compound & case & functional & remark & shortest S_ads–Ta_surf bond distance [angstrom] & largest S-H bond length change, adsorbed minus free molecule [angstrom] & largest C-H bond length change, adsorbed minus free molecule [angstrom] & largest S-C bond length change, adsorbed minus free molecule [angstrom] \\
\hline
MeSH adsorbed on bare cubic TaN(100), distorted & 0.65 intact molecules per nm² & r2SCAN+rVV10 & the thin slab distorts; the surface is metastable, as it has a lower form & 2.62 & 0.014 & 0.003 & 0.002 \\